Computed values

Formula & System & Theory & Height gain of the Si(CH3)3 after 122.8 fs [Å] & Height gain of the Si(CH3)3 after 148.3 fs [Å] \\
\hline
α-cristobalite SiO2(101), 2.4 nm⁻² OSiMe3 + 2.4 nm⁻² OH & recoil ejection of Si(CH3)3 from the surface, kick along the outward normal to the group Si(CH3)3 as a whole, which has 1 Si-O bond to the surface and whose Si lies 2.25 Å below the highest atom, 1.63 nm² cell at 0 K, one trajectory after a recoil of 9.128 eV & r²SCAN molecular dynamics & 3.5 & 4 \\